Computed values

T2-MgAl2C2 (P-3m1)
functional: GGA-PBEsol
electron effective mass: 0.35 m_e

Na2IF (P4/mmm)
functional: PET-OMAD-S (machine-learned potential)
volume per atom: 25 Å³ per atom